Calculated properties

amorphous multicomponent oxide with In, Ga and Zn cations in a mole ratio of 4:1:1, In atom (with a share of the trapped electrons; neighbours O at 2.08, 2.18 and 2.32 Å; H at 2.19 Å; nearest metal In at 2.90 Å; 1.64 Å from the defect) at an O vacancy holding one H (charge -1; as H on metal; the missing O was bonded to 4 In; nearest metals In at 1.6 Å, In at 2.0 Å, In at 2.3 Å, In at 2.7 Å and In at 3.8 Å) by LAK ΔSCF on r2SCAN geometries (remark: not checked against measurements; a learned potential made the glass; it may ionize in a larger cell; metals trap two of the electrons, and in HSE06 such forms are almost never as stable as charge +1; without the cell's charged background, about 0.2 eV higher per unit of positive charge) → ΔBE(In 3d) relative to the In mean in the defect-free film -0.21 eV
amorphous multicomponent oxide with In, Ga and Zn cations in a mole ratio of 5:1:6, In atom (with a share of the trapped electrons; neighbours O at 2.16, 2.18 and 2.21 Å; nearest metal Zn at 3.06 Å; 2.33 Å from the defect) at an O vacancy holding two H (charge 0; as one H on metal and a hydroxyl; the missing O was bonded to 2 In and 1 Ga; nearest metals Ga at 1.9 Å, In at 2.3 Å, In at 2.5 Å, Zn at 3.2 Å and Zn at 3.8 Å) by HSE06 ΔSCF on r2SCAN geometries (remark: not checked against measurements; a learned potential made the glass; it may ionize in a larger cell) → ΔBE(In 3d) relative to the In mean in the defect-free film -1.14 eV
amorphous In-Zn-O with In:Zn = 2:1, In atom (neighbours O at 2.16, 2.23, 2.24, 2.27 and 2.29 Å; H at 1.86 Å; nearest metal Zn at 3.16 Å; 1.86 Å from the defect) at an O vacancy holding one H (charge +1; as H on metal; the missing O was bonded to 2 In and 2 Zn; nearest metals Zn at 2.2 Å, Zn at 2.3 Å, In at 2.3 Å, In at 2.6 Å and In at 3.0 Å) by HSE06 ΔSCF on r2SCAN geometries (remark: not checked against measurements; a learned potential made the glass; without the cell's charged background, about 0.2 eV higher per unit of positive charge) → ΔBE(In 3d) relative to the In mean in the defect-free film -0.08 eV
amorphous multicomponent oxide with In, Ga and Zn cations in a mole ratio of 3:2:1, In atom (neighbours O at 2.14, 2.14, 2.22, 2.22 and 2.53 Å; H at 1.91 Å; nearest metal Ga at 3.00 Å; 1.91 Å from the defect) at an O vacancy holding two H (charge 0; as two H on metals; the missing O was bonded to 2 In and 1 Ga; nearest metals Ga at 2.0 Å, In at 2.0 Å, In at 2.2 Å, Ga at 3.2 Å and Ga at 3.4 Å) by r2SCAN ΔSCF (remark: not checked against measurements; a learned potential made the glass) → ΔBE(In 3d) relative to the In mean in the defect-free film 0.16 eV
In2O3 in the amorphous phase, nearest metal to an H on metal at an O vacancy holding one H (charge -1; with two electrons trapped on metals) by r2SCAN ΔSCF (remark: not checked against measurements; a learned potential made the glass; without the cell's charged background, about 0.2 eV higher per unit of positive charge; most sites may ionize in a larger cell; some sites aren't minima in HSE06; some sites include a lasting rearrangement of the glass; most sites are probably less stable than at charge +1) → In 3d BE shift vs. the defect-free film's In mean (average of 9 In sites) -0.07 eV, In 3d BE shift vs. the defect-free film's In mean (lowest of 9 In sites) -0.42 eV, ΔBE(In 3d) relative to the In mean in the defect-free film (max of 9 In sites) 0.21 eV, In 3d core-level binding energy shift relative to the In average in the defect-free film, averaged over the 4 sites bonded to 4 O and 1 H 0.04 eV, In 3d core-level binding energy shift relative to the In average in the defect-free film, averaged over the 4 sites bonded to 5 O and 1 H -0.19 eV
amorphous In-Zn-O with In:Zn = 1:3, In atom (with a share of the trapped electrons; neighbours O at 2.19, 2.21, 2.24 and 2.36 Å; H at 2.32 Å; nearest metal In at 2.88 Å; 2.06 Å from the defect) at an O vacancy holding one H (charge -1; as H on metal; the missing O was bonded to 2 In and 1 Zn; nearest metals Zn at 1.9 Å, In at 2.1 Å, In at 2.2 Å, Zn at 2.6 Å and Zn at 2.9 Å) by LAK ΔSCF on r2SCAN geometries (remark: not checked against measurements; a learned potential made the glass; it may ionize in a larger cell; metals trap two of the electrons, and in HSE06 such forms are almost never as stable as charge +1; without the cell's charged background, about 0.2 eV higher per unit of positive charge) → ΔBE(In 3d) relative to the In mean in the defect-free film -0.32 eV
amorphous In-Zn-O with In:Zn = 1:5, In atom (with a share of the trapped electrons; neighbours O at 2.15, 2.22, 2.25 and 2.49 Å; nearest metal Zn at 2.61 Å; 2.44 Å from the defect) at an O vacancy holding one H (charge -1; as H on metal; the missing O was bonded to 2 In and 2 Zn; nearest metals Zn at 1.8 Å, In at 2.3 Å, In at 2.4 Å, Zn at 2.7 Å and Zn at 3.6 Å) by LAK ΔSCF on r2SCAN geometries (remark: not checked against measurements; a learned potential made the glass; it may ionize in a larger cell; metals trap two of the electrons, and in HSE06 such forms are almost never as stable as charge +1; without the cell's charged background, about 0.2 eV higher per unit of positive charge) → ΔBE(In 3d) relative to the In mean in the defect-free film -0.55 eV
amorphous In3GaZn2O8 capped with amorphous Al2O3, In atom (bonded to 4 O at 2.08 to 2.16 Å and 1 N at 2.19 Å; bonded to the added N; 6.4 Å into the amorphous In3GaZn2O8 from the interface) at an O vacancy with added N (charge +1; 7.0 Å into the amorphous In3GaZn2O8 from the interface) in a stack by r2SCAN ΔSCF on HSE06 geometries (remark: atoms' shifts narrowly missed their lab check; one small model of the interface; includes a wider rearrangement of the stack) → In 3d BE shift vs. the same atom without the defect 0.42 eV
amorphous multicomponent oxide with In, Ga and Zn cations in a mole ratio of 5:1:3, In atom (with a share of the trapped electrons; neighbours O at 2.17, 2.20, 2.34, 2.41 and 2.56 Å; nearest metal In at 3.03 Å; 1.94 Å from the defect) at an O vacancy (charge 0; the missing O was bonded to 2 In, 1 Ga and 1 Zn; nearest metals In at 1.7 Å, In at 1.9 Å, Zn at 2.6 Å, Ga at 3.2 Å and Ga at 3.3 Å) by LAK ΔSCF on r2SCAN geometries (remark: not checked against measurements; a learned potential made the glass) → ΔBE(In 3d) relative to the In mean in the defect-free film -0.08 eV
amorphous In-Ga-Zn oxide (In:Ga:Zn = 1:4:1), In atom (with a share of the trapped electrons; neighbours O at 2.10, 2.14, 2.21 and 2.57 Å; nearest metal Ga at 2.67 Å; 1.56 Å from the defect) at an O vacancy with one H 2.0 Å away (charge -1; as H on metal; the missing O was bonded to 1 In and 2 Ga; the metals nearest to the vacant site are Ga at 1.5 Å, In at 1.6 Å, Ga at 2.3 Å, Ga at 3.3 Å and Zn at 3.6 Å) by LAK ΔSCF on r2SCAN geometries (remark: not checked against measurements; a learned potential made the glass; metals trap two of the electrons, and in HSE06 such forms are almost never as stable as charge +1; without the cell's charged background, about 0.2 eV higher per unit of positive charge) → ΔBE(In 3d) relative to the In mean in the defect-free film -0.32 eV
amorphous In-Zn-O with In:Zn = 1:2, metal atom (of those within 4 Å) whose 1s level changes most at interstitial H (charge +1) by LAK ΔSCF on r2SCAN geometries (remark: not checked against measurements; a learned potential made the glass; without the cell's charged background, about 0.2 eV higher per unit of positive charge; some sites include a lasting rearrangement of the glass) → In 3d BE shift vs. the defect-free film's In mean (average of 6 In sites) 0.21 eV, In 3d BE shift vs. the defect-free film's In mean (lowest of 6 In sites) 0.00 eV, ΔBE(In 3d) relative to the In mean in the defect-free film (max of 6 In sites) 0.47 eV
amorphous In-Ga-Zn oxide (In:Ga:Zn = 2:1:2), In atom (neighbours O at 2.09, 2.10, 2.14, 2.16 and 2.18 Å; nearest metal Zn at 2.96 Å; 2.33 Å from the defect) at an O vacancy (charge +2; the missing O was bonded to 3 In; nearest metals In at 2.3 Å, In at 2.4 Å, In at 2.5 Å, Zn at 3.2 Å and In at 3.4 Å) by LAK ΔSCF on r2SCAN geometries (remark: not checked against measurements; a learned potential made the glass; includes a lasting rearrangement of the glass; without the cell's charged background, about 0.2 eV higher per unit of positive charge) → ΔBE(In 3d) relative to the In mean in the defect-free film 0.31 eV